Computed values

Formula, Symmetry, Method, Remark, Formation energy per atom [eV atom⁻¹]
ordered Sr1.5Ca0.5HfSnO6, P-4, DFT-r2SCAN, doubtful: it includes the strain energy of another functional's geometry, -3.12
ordered Zr0.5Hf0.5O2, I-4m2, revPBE, doubtful: it includes the strain energy of another functional's geometry, -3.35
VZr2NbO8, I-4, rev-vdW-DF2, doubtful: it includes the strain energy of another functional's geometry, -3.09
Sn2Si5C5, Cm, DFT-r2SCAN, -, 0.66
GaAl2P2As, Imm2, SevenNet-l3i5 (machine-learned potential), -, -0.54
VNbAs2Br2, Cm, PBE+D3(BJ), -, -0.42
CdZnSiO4, I212121, DFT-r2SCAN, doubtful: it includes the strain energy of another functional's geometry, -2.15
Ta6C5Si, C2/m, PET-OMAD-S (machine-learned potential), -, -0.40
Ni2GaSb, Pmn21, PET-OMat-S (machine-learned potential), -, -0.24
Hf2V2CN3, C2/m, DFT (LDA), doubtful: it includes the strain energy of another functional's geometry, -1.66
Al3Ga5N8, I-4m2, PET-MAD-S 1.6 (machine-learned potential), -, -1.03
ordered In0.2Ga0.4Al0.4Sb, R3m, MACE-MPA-0+D3(BJ) (machine-learned potential), -, -0.08